Relaxed structures from a DFT study of interstitial H near the interface of HfO2 on Ge(001)

They can include metastable forms and reference structures, such as a clean host or a free molecule. Learned potentials proposed many of the starting structures, and made any amorphous part.

A periodic cell (Ge88H5Hf37O86, charge -1), relaxed in r2SCAN:
216
Lattice="11.3521 0 0 0 11.3521 0 -0.0988 -0.4446 27.7928" pbc="T T T"
Ge 0.313 2.421 0.477
Ge 8.123 5.496 0.533
Ge 5.838 7.93 0.513
Ge 11.071 8.739 0.451
Ge 2.631 0.043 0.616
Ge 5.079 3.198 0.647
Ge 3.265 4.963 0.658
Ge 8.769 11.258 0.679
Ge 9.796 6.992 1.682
Ge 7.058 9.761 1.72
Ge 4.176 1.353 1.949
Ge 4.169 6.859 1.939
Ge 1.426 4.053 1.952
Ge 6.898 4.056 2.034
Ge 1.278 9.865 1.968
Ge 10.057 1.362 2.075
Ge 11.255 5.567 3.165
Ge 5.634 11.189 3.205
Ge 2.742 8.372 3.27
Ge 8.455 8.38 3.251
Ge 8.456 2.707 3.36
Ge 2.741 2.638 3.46
Ge 5.6 5.558 3.46
Ge 11.324 11.214 3.515
Ge 7.037 1.219 4.707
Ge 9.876 4.187 4.715
Ge 1.321 6.932 4.673
Ge 4.202 9.801 4.682
Ge 4.172 4.099 4.812
Ge 7.051 7.013 4.761
Ge 9.83 9.758 4.78
Ge 1.374 1.269 4.904
Ge 5.63 2.658 6.15
Ge 2.733 5.541 6.148
Ge 11.283 8.33 6.146
Ge 11.268 2.741 6.184
Ge 8.463 5.588 6.162
Ge 5.609 8.41 6.154
Ge 2.819 11.179 6.21
Ge 8.419 11.196 6.177
Ge 7.042 4.122 7.542
Ge 4.165 6.972 7.542
Ge 4.223 1.272 7.613
Ge 9.844 1.288 7.572
Ge 1.351 4.138 7.605
Ge 9.878 6.957 7.624
Ge 1.357 9.745 7.569
Ge 7.012 9.807 7.617
Ge 5.583 5.533 8.938
Ge 2.79 2.713 9.007
Ge 8.466 2.745 8.986
Ge 11.284 5.518 9.032
Ge 2.766 8.351 9.008
Ge 8.473 8.418 9.023
Ge 5.596 11.205 9.047
Ge 11.277 11.184 8.951
Ge 1.342 1.247 10.347
Ge 7.011 6.955 10.33
Ge 7.037 1.328 10.364
Ge 4.186 4.168 10.444
Ge 1.335 6.951 10.433
Ge 4.155 9.769 10.448
Ge 9.91 4.088 10.475
Ge 9.9 9.829 10.488
Ge 2.69 -0.148 11.821
Ge 8.465 -0.004 11.816
Ge 5.631 2.714 11.799
Ge 8.462 5.611 11.752
Ge 5.601 8.317 11.797
Ge -0.018 2.576 11.866
Ge 2.676 5.512 11.884
Ge -0.025 8.35 11.914
Ge 4.119 1.327 13.136
Ge 7.187 4.065 13.135
Ge 7.081 9.799 13.088
Ge 4.138 6.927 13.248
Ge 1.322 4.026 13.32
Ge 9.829 6.958 13.323
Ge 9.914 1.229 13.435
Ge 1.298 9.85 13.402
Ge 5.912 5.712 14.312
Ge 5.537 -0.188 14.357
Ge 10.788 5.037 14.473
Ge 8.815 8.877 14.53
Ge 9.054 3.256 14.561
O 6.802 7.251 14.597
Ge 3.154 8.739 14.605
Ge 2.787 2.607 14.742
Ge 10.652 10.595 14.808
O 4.366 10.035 15.191
H 6.296 0.529 15.498
O 4.037 3.419 15.618
O 1.915 1.526 15.82
H 11.202 5.295 15.909
O 5.953 5.294 16.061
O 8.176 8.878 16.221
O 8.644 3.066 16.275
O 3.046 5.815 16.258
O 2.683 8.513 16.264
H 1.902 10.735 16.397
O 10.731 10.747 16.58
O 8.546 5.987 16.657
Hf 6.799 7.23 16.657
O 0.044 7.937 17
O 5.093 8.034 17.188
Hf 4.156 4.574 17.319
O 2.065 10.641 17.347
O 4.325 0.628 17.395
Hf 1.875 6.946 17.414
O 5.836 3.049 17.513
Hf 7.514 4.238 17.48
Hf 4.245 9.781 17.46
O 8.201 0.594 17.601
Hf 2.435 1.363 17.831
O 6.215 10.348 17.819
O 2.457 3.364 17.92
O 0.328 5.666 17.907
Hf 6.235 1.146 17.963
Hf 9.887 6.757 18.144
Hf 8.269 9.915 18.112
Hf 0.222 9.673 18.157
O 5.877 5.603 18.4
O 7.668 7.807 18.47
Hf 9.771 1.635 18.644
O 0.535 1.347 18.662
O 2.898 5.683 18.816
O 9.9 8.689 18.838
O 10.535 3.593 18.93
O 8.387 5.337 18.94
O 1.86 8.327 18.912
O 8.094 2.819 19.022
Hf 1.074 4.24 19.152
O 9.895 10.991 19.195
O 4.044 9.89 19.494
O 5.76 0.934 19.867
O 2.914 1.145 19.9
Hf 6.824 6.542 19.854
O 0.978 10.401 19.91
O 4.29 3.751 20.002
O 7.616 10.216 20.049
O 10.258 6.272 20.117
Hf 9.176 4.165 20.443
O 5.961 8.222 20.526
O 10.084 1.742 20.736
Hf 2.47 9.163 20.711
Hf 5.691 10.291 20.687
Hf 0.965 0.923 20.794
O 1.278 2.953 20.783
Hf 3.45 5.457 20.8
O 1.324 5.454 20.888
Hf 4.455 2.085 20.966
Hf 9.31 10.361 21.121
O 7.889 5.562 21.288
O 3.371 7.392 21.306
O 5.4 5.829 21.468
Hf 10.958 6.692 21.924
O 9.409 8.54 21.917
O 8.119 3.159 22.035
O 10.514 4.391 21.961
O 0.849 8.36 21.993
O 4.159 9.609 22.044
O 1.995 10.897 22.086
O 10.876 -0.212 22.205
O 5.394 0.386 22.316
O 8.28 0.24 22.402
Hf 5.142 7.779 22.383
O 3.19 1.817 22.531
Hf 1.051 3.987 22.546
O 5.365 3.187 22.64
O 3.078 4.5 22.573
Hf 6.793 4.594 22.691
O 6.732 9.304 22.731
Hf 9.565 1.894 22.759
O 0.307 2.074 23.214
Hf 3.596 -0.065 23.374
O 9.551 6.467 23.433
O 6.743 6.779 23.376
Hf 0.618 9.839 23.373
O 0.804 5.864 23.475
Hf 8.34 8.181 23.694
Hf 6.73 -0.199 23.862
Hf 3.816 3.293 24.013
O 4.569 7.516 24.321
O 2.447 9.773 24.265
O 9.493 3.382 24.435
O 10.352 9.028 24.4
O 9.461 0.921 24.629
O 1.755 3.696 24.612
O 7.29 4.672 24.645
O 4.976 10.488 24.694
O 2.985 1.406 24.94
O 6.89 1.575 24.891
O 8.006 9.898 24.912
O 4.734 4.774 24.992
O 0.357 -0.186 25.056
Hf 1.007 1.745 25.129
Hf 9.268 5.38 25.087
Hf 6.019 6.313 25.298
Hf 1.416 5.721 25.427
O 8.089 7.034 25.513
Hf 3.622 8.834 25.602
Hf 9.803 10.552 25.595
Hf 8.464 2.287 25.785
O 2.181 7.488 25.82
O 10.955 5.691 26.105
O 11.004 2.332 26.626
O 5.212 7.824 26.67
O 8.565 4.098 26.934
O 2.446 4.814 26.919
H 0.303 7.933 26.938
O 8.585 0.493 27.014
H 5.452 2.345 27.035
O 3.32 9.965 27.234
O 1.469 0.838 27.597
O 6.65 6.028 27.612
O 9.882 9.684 27.59

A periodic cell (Ge88H5Hf37O86, charge -1), relaxed in r2SCAN:
216
Lattice="11.3521 0 0 0 11.3521 0 -0.0988 -0.4446 27.7928" pbc="T T T"
Ge 0.319 2.406 0.476
Ge 8.136 5.483 0.532
Ge 5.854 7.917 0.502
Ge 11.108 8.701 0.473
Ge 2.626 0.019 0.622
Ge 5.083 3.189 0.635
Ge 3.267 4.947 0.636
Ge 8.811 11.214 0.697
Ge 9.807 6.978 1.688
Ge 7.068 9.75 1.717
Ge 4.179 1.344 1.935
Ge 1.43 4.051 1.942
Ge 4.171 6.856 1.915
Ge 6.902 4.05 2.023
Ge 1.291 9.856 1.987
Ge 10.071 1.36 2.08
Ge 11.267 5.567 3.165
Ge 8.466 8.378 3.249
Ge 5.647 11.195 3.196
Ge 8.465 2.713 3.349
Ge 2.764 8.373 3.269
Ge 2.752 2.64 3.448
Ge 5.61 5.565 3.44
Ge -0.004 11.224 3.518
Ge 7.045 1.237 4.694
Ge 9.881 4.196 4.708
Ge 1.331 6.946 4.664
Ge 4.218 9.812 4.679
Ge 4.18 4.112 4.791
Ge 7.057 7.017 4.758
Ge 9.843 9.775 4.761
Ge 1.394 1.28 4.91
Ge 5.642 2.685 6.135
Ge 2.747 5.559 6.127
Ge 11.296 8.36 6.128
Ge 8.443 11.224 6.149
Ge 11.277 2.758 6.175
Ge 8.476 5.604 6.164
Ge 5.625 8.429 6.15
Ge 2.849 11.2 6.218
Ge 7.039 4.149 7.543
Ge 4.163 6.997 7.529
Ge 4.259 1.307 7.617
Ge 9.842 1.322 7.568
Ge 1.361 4.164 7.575
Ge 9.893 6.999 7.609
Ge 1.359 9.779 7.561
Ge 7.044 9.847 7.582
Ge 11.287 -0.118 8.946
Ge 5.584 5.574 8.934
Ge 5.67 -0.105 9.034
Ge 2.798 2.754 8.977
Ge 8.456 2.771 8.993
Ge 11.314 5.567 8.996
Ge 2.761 8.376 8.993
Ge 8.493 8.48 9
Ge 1.372 1.295 10.329
Ge 7.008 7.042 10.295
Ge 7.092 1.341 10.44
Ge 4.182 4.196 10.429
Ge 9.92 4.155 10.416
Ge 1.339 6.976 10.44
Ge 4.188 9.82 10.366
Ge 9.935 9.858 10.488
Ge 2.726 -0.152 11.744
Ge 8.477 5.708 11.678
Ge -0.005 2.673 11.801
Ge 5.597 2.739 11.797
Ge 5.571 8.385 11.769
Ge 8.601 0.042 11.91
Ge 2.723 5.583 11.895
Ge 0.066 8.468 11.916
Ge 7.134 4.193 13.019
Ge 6.991 9.963 13.045
Ge 4.038 1.363 13.136
Ge 9.878 7.048 13.248
Ge 1.258 4.151 13.284
Ge 4.074 7.079 13.301
Ge 1.218 10.13 13.361
Ge 10.08 1.377 13.483
Ge 5.813 5.731 14.283
Ge 5.453 -0.1 14.415
Ge 8.944 3.355 14.4
Ge 10.699 5.112 14.454
Ge 8.193 8.429 14.472
Ge 3.017 8.938 14.616
Ge 2.613 2.635 14.7
O 6.785 7.269 14.693
O 4.336 10.095 15.264
H 0.216 10.267 15.366
H 6.262 0.576 15.539
O 3.842 3.258 15.737
O 1.594 1.554 15.812
Ge 11.085 1.195 15.889
H 11.147 5.365 15.881
O 5.866 5.297 16.019
O 8.416 3.149 16.081
O 8.065 8.889 16.216
O 11.164 10.683 16.162
O 3.02 5.794 16.267
O 2.567 8.558 16.271
O 8.499 6.028 16.673
Hf 6.655 7.185 16.822
O -0.023 7.963 17.055
O 5.034 8.148 17.201
O 4.377 0.659 17.436
Hf 7.474 4.247 17.429
Hf 4.067 4.517 17.358
Hf 1.868 6.942 17.411
O 8.115 0.579 17.503
O 5.765 3.109 17.555
Hf 4.122 9.881 17.569
O 2.161 10.666 17.665
O 0.308 5.664 17.871
Hf 2.476 1.29 17.991
O 2.379 3.342 17.979
Hf 6.275 1.228 18.061
Hf 0.378 9.7 18.068
Hf 8.18 9.903 18.101
Hf 9.872 6.768 18.181
O 6.186 10.374 18.209
O 5.872 5.708 18.347
O 7.699 7.798 18.509
Hf 9.777 1.589 18.556
O 9.999 10.882 18.582
O 0.568 1.265 18.742
O 2.885 5.68 18.824
O 8.056 2.761 18.917
O 10.512 3.516 18.93
O 8.346 5.306 18.936
O 1.882 8.337 18.931
O 9.996 8.623 19.09
Hf 1.02 4.263 19.175
O 4.061 9.898 19.605
Hf 6.831 6.514 19.91
O 5.838 0.993 19.968
O 2.913 1.097 19.971
O 4.282 3.725 20.021
O 10.283 6.121 20.089
O 0.614 10.271 20.082
O 7.924 10.262 20.134
Hf 9.155 4.147 20.419
O 6.039 8.229 20.532
O 10.084 1.402 20.654
Hf 9.841 9.989 20.733
Hf 5.858 10.291 20.681
O 1.246 2.929 20.766
Hf 3.446 5.427 20.821
Hf 2.482 9.132 20.756
Hf 0.931 0.92 20.893
O 1.338 5.43 20.907
Hf 4.48 2.071 21.048
O 7.915 5.545 21.307
O 3.39 7.385 21.288
O 5.414 5.811 21.441
O 10.51 4.344 21.914
Hf 10.927 6.62 21.931
O 9.46 8.375 21.87
O 8.126 3.113 21.965
O 0.844 8.274 22.005
O 4.186 9.591 22.056
O 1.96 10.832 22.085
O 5.365 0.364 22.347
O 10.759 10.955 22.314
Hf 5.158 7.792 22.396
O 8.133 0.311 22.548
Hf 1.02 3.934 22.542
O 3.166 1.788 22.551
O 3.059 4.466 22.589
Hf 9.472 1.695 22.694
O 5.352 3.166 22.686
Hf 6.814 4.547 22.698
O 6.726 9.278 22.742
O 0.324 1.932 23.065
Hf 3.583 -0.122 23.382
O 9.53 6.394 23.432
O 6.744 6.747 23.356
Hf 0.603 9.72 23.422
O 0.769 5.809 23.477
Hf 8.358 8.156 23.666
Hf 6.728 -0.206 23.897
Hf 3.759 3.261 24.053
O 2.463 9.676 24.23
O 4.569 7.479 24.311
O 9.515 3.363 24.418
O 10.342 8.916 24.43
O 1.674 3.625 24.59
O 7.277 4.646 24.637
O 9.645 0.912 24.677
O 4.922 10.457 24.733
O 2.885 1.353 24.934
O 8.028 9.873 24.904
O 6.991 1.522 24.98
O 4.707 4.739 25.005
O 0.405 -0.327 25.107
Hf 0.894 1.655 25.053
Hf 9.261 5.343 25.098
Hf 6.017 6.285 25.282
Hf 1.395 5.68 25.427
O 8.073 7.014 25.49
Hf 3.627 8.805 25.609
Hf 9.814 10.48 25.609
Hf 8.59 2.248 25.818
O 2.18 7.435 25.813
O 10.944 5.678 26.121
O 10.983 2.295 26.628
O 5.225 7.801 26.657
O 8.583 4.081 26.936
O 2.443 4.737 26.886
O 8.648 0.425 27.021
H 5.457 2.341 27.023
H 0.371 7.893 26.976
O 3.291 9.92 27.242
O 1.445 0.797 27.621
O 6.666 6.014 27.607
O 9.908 9.624 27.607

A periodic cell (Ge88H5Hf37O86, charge -1), relaxed in r2SCAN:
216
Lattice="11.3521 0 0 0 11.3521 0 -0.0988 -0.4446 27.7928" pbc="T T T"
Ge 11.058 8.843 0.398
Ge 0.402 2.49 0.477
Ge 8.18 5.538 0.515
Ge 5.877 7.97 0.489
Ge 8.733 0.036 0.648
Ge 2.699 0.067 0.588
Ge 5.136 3.253 0.661
Ge 3.33 5.029 0.676
Ge 9.834 7.059 1.651
Ge 7.083 9.822 1.702
Ge 4.221 1.393 1.938
Ge 1.302 9.923 1.926
Ge 10.098 1.434 2.036
Ge 1.487 4.114 1.962
Ge 6.956 4.122 2.037
Ge 4.227 6.919 1.953
Ge 11.295 5.634 3.148
Ge 2.769 8.434 3.245
Ge 8.489 8.438 3.23
Ge 5.67 11.235 3.204
Ge 8.51 2.769 3.35
Ge 2.794 2.688 3.457
Ge 5.655 5.615 3.466
Ge 0.008 11.278 3.477
Ge 7.085 1.275 4.689
Ge 9.918 4.251 4.708
Ge 1.36 6.995 4.657
Ge 9.875 9.818 4.746
Ge 4.225 9.854 4.673
Ge 4.223 4.15 4.804
Ge 7.095 7.074 4.766
Ge 1.408 1.323 4.894
Ge 5.68 2.711 6.139
Ge 2.774 5.596 6.125
Ge 11.317 8.394 6.125
Ge 5.633 8.463 6.149
Ge 8.469 11.25 6.149
Ge 11.306 2.801 6.181
Ge 8.506 5.644 6.167
Ge 2.852 11.23 6.206
Ge 7.078 4.17 7.546
Ge 4.187 7.017 7.544
Ge 4.275 1.322 7.601
Ge 9.873 1.341 7.566
Ge 1.394 4.208 7.59
Ge 9.922 7.024 7.615
Ge 1.383 9.801 7.563
Ge 7.064 9.861 7.584
Ge 11.291 -0.122 8.949
Ge 5.613 5.58 8.941
Ge 5.676 -0.094 9.023
Ge 2.833 2.771 8.973
Ge 8.489 2.782 8.997
Ge -0.008 5.607 9.022
Ge 2.756 8.374 9.006
Ge 8.513 8.484 9.008
Ge 1.375 1.318 10.306
Ge 7.054 7.014 10.317
Ge 7.088 1.356 10.419
Ge 4.226 4.189 10.441
Ge 9.948 4.17 10.428
Ge 4.203 9.812 10.357
Ge 1.295 7.057 10.508
Ge 9.969 9.831 10.502
Ge 2.817 -0.046 11.697
Ge 8.518 5.681 11.742
Ge 8.569 0.004 11.835
Ge 0.016 2.673 11.817
Ge 5.658 2.741 11.849
Ge 2.703 5.559 11.834
Ge 5.613 8.377 11.752
Ge 0.123 8.606 12.085
Ge 7.27 4.097 13.111
Ge 7.052 9.909 13.052
Ge 4.122 1.353 13.209
Ge 4.178 6.93 13.199
Ge 1.295 4.158 13.3
Ge 9.908 7.043 13.287
Ge 9.981 1.349 13.398
Ge 1.792 10.286 13.665
Ge 5.883 5.623 14.293
Ge 5.53 -0.199 14.453
H 2.764 -0.088 14.524
Ge 10.769 5.126 14.505
Ge 8.171 8.34 14.527
Ge 9.09 3.307 14.581
Ge 3.3 8.699 14.647
Ge 2.551 2.561 14.712
O 6.726 7.217 14.707
Ge 0.157 0.18 15.002
O 4.636 9.821 15.306
H 6.359 0.495 15.556
O 1.288 1.532 15.634
H 11.233 5.368 15.927
O 5.821 5.187 16.015
O 3.516 2.816 16.137
O 2.666 8.434 16.244
O 7.96 8.797 16.246
O 8.684 3.001 16.29
O 2.984 5.607 16.355
O 10.777 10.907 16.455
O 8.437 5.921 16.67
Hf 6.554 7.103 16.855
O 0.045 7.939 17
O 4.3 0.505 17.32
Hf 1.838 6.908 17.424
O 4.926 7.976 17.355
O 8.066 0.474 17.494
O 5.765 2.995 17.496
Hf 7.475 4.159 17.466
Hf 3.971 4.385 17.542
O 2.052 10.64 17.485
Hf 3.999 9.758 17.563
Hf 2.406 1.305 17.698
Hf 6.178 1.068 17.936
O 0.251 5.653 17.911
O 2.191 3.322 18.127
Hf 0.233 9.726 18.054
Hf 9.814 6.703 18.17
Hf 8.157 9.803 18.152
O 6.087 10.248 18.195
O 5.844 5.565 18.37
Hf 9.727 1.526 18.485
O 7.596 7.687 18.524
O 0.49 1.179 18.6
O 9.843 8.612 18.78
O 2.797 5.668 18.894
O 1.884 8.333 18.892
O 9.821 10.894 18.916
O 8.038 2.694 18.968
O 10.459 3.459 18.952
O 8.328 5.234 18.96
Hf 0.891 4.279 19.284
O 3.928 9.902 19.581
O 2.874 1.123 19.749
O 5.742 0.958 19.844
O 4.245 3.751 19.871
Hf 6.773 6.423 19.922
O 0.6 10.206 20.063
O 7.721 10.151 20.136
O 10.231 6.15 20.16
Hf 9.061 3.999 20.449
O 5.946 8.148 20.51
O 10.068 1.402 20.62
Hf 5.723 10.229 20.565
Hf 0.987 0.864 20.656
O 1.249 2.884 20.825
Hf 3.398 5.426 20.847
Hf 2.409 9.097 20.753
Hf 4.421 2.074 20.885
O 1.241 5.451 21.012
Hf 9.533 10.416 20.99
O 7.849 5.424 21.322
O 3.34 7.35 21.334
O 5.363 5.77 21.473
O 10.449 3.944 21.912
Hf 10.972 6.742 21.927
O 9.529 8.581 21.905
O 8.056 3.009 22.046
O 4.17 9.543 22.043
O 2.01 10.842 21.995
O 0.89 8.317 22.136
O 5.425 0.32 22.214
O 10.894 -0.131 22.373
O 8.35 0.155 22.356
Hf 5.16 7.753 22.397
O 3.212 1.751 22.473
O 5.34 3.144 22.502
O 3.041 4.402 22.544
Hf 1.014 3.899 22.622
Hf 9.671 1.852 22.736
O 6.747 9.212 22.73
Hf 6.776 4.493 22.753
Hf 3.642 -0.121 23.29
O 0.353 2.058 23.388
O 9.532 6.439 23.354
O 6.766 6.69 23.374
Hf 0.598 9.876 23.448
O 0.641 5.73 23.523
Hf 8.378 8.202 23.645
Hf 6.795 -0.19 23.736
Hf 3.859 3.206 23.976
O 4.596 7.485 24.326
O 2.433 9.873 24.304
O 9.548 3.408 24.417
O 10.328 9.061 24.438
O 9.282 0.982 24.607
O 5.001 10.429 24.619
O 6.708 1.624 24.74
O 1.868 3.694 24.668
O 7.377 4.536 24.72
O 4.868 4.724 24.814
O 3.109 1.397 24.917
O 7.97 9.889 24.89
O 0.29 -0.139 25.133
Hf 9.369 5.384 25.061
Hf 1.134 1.725 25.235
Hf 6.073 6.301 25.29
Hf 1.448 5.731 25.439
O 8.124 6.998 25.467
Hf 8.248 2.446 25.622
Hf 3.677 8.875 25.553
Hf 9.713 10.638 25.583
O 2.182 7.528 25.688
O 10.997 5.74 26.159
O 11.179 2.475 26.642
O 5.234 7.818 26.644
O 8.625 4.12 26.943
O 2.577 4.954 26.923
H 0.265 8.052 26.866
O 8.494 0.604 26.977
H 5.507 2.418 27.039
O 3.386 9.957 27.23
O 1.568 0.896 27.573
O 6.689 6.057 27.602
O 9.842 9.787 27.575

A periodic cell (Ge88H5Hf37O86, net moment 1 μB), relaxed in r2SCAN:
216
Lattice="11.3521 0 0 0 11.3521 0 -0.0988 -0.4446 27.7928" pbc="T T T"
Ge 0.31 2.411 0.474
Ge 8.134 5.487 0.533
Ge 5.852 7.921 0.504
Ge 11.104 8.705 0.47
Ge 2.617 0.028 0.619
Ge 5.082 3.193 0.631
Ge 3.265 4.948 0.628
Ge 8.803 11.217 0.7
Ge 9.803 6.983 1.685
Ge 7.062 9.755 1.716
Ge 4.172 1.351 1.929
Ge 1.424 4.059 1.935
Ge 4.162 6.862 1.906
Ge 6.896 4.056 2.02
Ge 1.283 9.865 1.982
Ge 10.064 1.366 2.077
Ge 11.262 5.573 3.158
Ge 8.461 8.384 3.242
Ge 5.64 11.202 3.189
Ge 8.459 2.72 3.342
Ge 2.757 8.382 3.258
Ge 2.745 2.648 3.439
Ge 5.601 5.573 3.431
Ge -0.011 11.232 3.513
Ge 7.04 1.244 4.684
Ge 9.874 4.202 4.699
Ge 1.325 6.955 4.652
Ge 7.048 7.024 4.746
Ge 4.209 9.82 4.668
Ge 4.173 4.12 4.78
Ge 9.836 9.783 4.751
Ge 1.386 1.292 4.902
Ge 5.638 2.696 6.12
Ge 2.742 5.571 6.113
Ge 8.467 5.61 6.149
Ge 5.616 8.437 6.136
Ge 11.289 8.368 6.114
Ge 8.437 11.231 6.139
Ge 11.27 2.77 6.168
Ge 2.841 11.209 6.204
Ge 7.035 4.156 7.53
Ge 4.16 7.002 7.516
Ge 1.353 9.786 7.543
Ge 4.252 1.319 7.595
Ge 9.837 1.328 7.555
Ge 1.354 4.184 7.562
Ge 9.882 7.007 7.588
Ge 7.034 9.853 7.566
Ge 11.282 -0.114 8.931
Ge 5.581 5.582 8.925
Ge 5.664 -0.089 9.01
Ge 2.798 2.773 8.954
Ge 8.454 2.78 8.979
Ge 11.301 5.586 8.984
Ge 2.754 8.385 8.976
Ge 8.475 8.475 8.981
Ge 1.363 1.321 10.294
Ge 7.003 7.039 10.294
Ge 4.195 9.821 10.335
Ge 7.076 1.357 10.416
Ge 4.174 4.213 10.416
Ge 9.913 4.168 10.399
Ge 1.337 6.993 10.428
Ge 9.903 9.869 10.455
Ge 2.754 -0.101 11.696
Ge 8.469 5.698 11.687
Ge -0.006 2.689 11.779
Ge 5.589 2.75 11.785
Ge 5.577 8.408 11.758
Ge 8.573 0.046 11.88
Ge 2.705 5.589 11.89
Ge -0.002 8.458 11.896
Ge 7.148 4.16 13.027
Ge 4.054 1.373 13.136
Ge 6.995 9.965 13.051
Ge 1.306 10.059 13.248
Ge 1.264 4.143 13.281
Ge 9.863 7.029 13.272
Ge 4.09 7.08 13.261
Ge 10.114 1.319 13.418
Ge 5.827 5.725 14.295
Ge 5.456 -0.099 14.419
Ge 8.986 3.328 14.426
Ge 10.725 5.104 14.47
Ge 8.191 8.426 14.479
Ge 2.636 2.642 14.695
O 6.781 7.269 14.694
Ge 3.047 8.918 14.656
O 4.317 10.112 15.266
H 0.345 10.222 15.406
H 6.256 0.576 15.545
O 3.867 3.284 15.711
O 1.634 1.53 15.79
Ge 11.147 1.169 15.892
H 11.166 5.359 15.899
O 5.871 5.298 16.022
O 8.45 3.132 16.095
O 11.228 10.651 16.145
O 8.073 8.887 16.216
O 3.029 5.804 16.273
O 2.531 8.559 16.275
O 8.499 6.022 16.673
Hf 6.655 7.187 16.834
O -0.022 7.95 17.07
O 5.03 8.162 17.173
Hf 7.485 4.245 17.435
Hf 4.075 4.518 17.36
Hf 1.866 6.927 17.43
O 8.123 0.587 17.518
O 4.389 0.675 17.456
O 5.776 3.114 17.552
Hf 4.153 9.899 17.611
O 2.182 10.664 17.687
O 0.308 5.651 17.884
Hf 2.49 1.285 18.026
O 2.391 3.334 17.962
Hf 6.29 1.238 18.092
Hf 0.396 9.687 18.081
Hf 8.188 9.905 18.103
Hf 9.873 6.767 18.194
O 6.197 10.384 18.182
O 5.871 5.717 18.346
O 7.699 7.8 18.512
O 10.02 10.874 18.542
Hf 9.776 1.581 18.587
O 0.563 1.284 18.721
O 2.889 5.667 18.827
O 8.048 2.759 18.926
O 10.502 3.513 18.942
O 8.34 5.308 18.941
O 1.891 8.332 18.943
O 10.004 8.621 19.103
Hf 1.024 4.236 19.174
O 4.086 9.896 19.633
Hf 6.828 6.515 19.921
O 5.843 0.979 19.994
O 2.907 1.082 19.993
O 4.277 3.709 20.028
O 10.274 6.124 20.099
O 0.617 10.281 20.088
O 7.935 10.267 20.131
Hf 9.152 4.157 20.432
O 6.043 8.229 20.544
O 10.076 1.365 20.654
Hf 9.849 9.981 20.739
Hf 5.883 10.289 20.741
O 1.236 2.913 20.768
Hf 3.445 5.416 20.826
Hf 2.489 9.129 20.774
Hf 0.927 0.908 20.925
O 1.336 5.413 20.899
Hf 4.482 2.063 21.071
O 7.911 5.549 21.317
O 3.388 7.377 21.292
O 5.412 5.804 21.444
O 10.507 4.343 21.921
Hf 10.927 6.619 21.939
O 9.458 8.377 21.878
O 8.123 3.113 21.965
O 0.843 8.275 22.006
O 4.178 9.582 22.081
O 1.956 10.826 22.104
O 10.756 10.947 22.326
O 5.355 0.363 22.374
Hf 5.149 7.785 22.407
Hf 1.018 3.928 22.544
O 8.112 0.315 22.556
O 3.157 1.785 22.563
O 3.056 4.461 22.594
Hf 9.459 1.688 22.706
O 5.349 3.161 22.697
Hf 6.81 4.544 22.705
O 6.717 9.29 22.735
O 0.319 1.921 23.061
Hf 3.574 -0.124 23.408
O 9.53 6.395 23.436
O 6.741 6.752 23.361
Hf 0.598 9.711 23.437
O 0.772 5.807 23.476
Hf 8.354 8.154 23.671
Hf 6.721 -0.201 23.927
Hf 3.753 3.261 24.065
O 2.455 9.671 24.248
O 4.562 7.474 24.319
O 9.509 3.358 24.418
O 10.336 8.91 24.44
O 1.664 3.619 24.588
O 7.275 4.647 24.64
O 9.632 0.907 24.679
O 4.919 10.453 24.751
O 2.879 1.35 24.946
O 8.02 9.867 24.909
O 6.981 1.528 24.997
O 4.705 4.739 25.008
O 0.396 -0.328 25.112
Hf 0.888 1.652 25.059
Hf 9.259 5.342 25.101
Hf 6.015 6.285 25.289
Hf 1.392 5.676 25.429
O 8.073 7.011 25.493
Hf 3.622 8.797 25.623
Hf 9.807 10.477 25.616
Hf 8.588 2.25 25.827
O 2.176 7.428 25.828
O 10.942 5.674 26.124
O 10.969 2.295 26.627
O 5.228 7.805 26.66
O 8.581 4.084 26.938
O 2.443 4.718 26.875
O 8.641 0.424 27.023
H 5.456 2.344 27.02
H 0.364 7.899 26.969
O 3.285 9.919 27.25
O 1.439 0.806 27.615
O 6.663 6.017 27.61
O 9.899 9.626 27.612
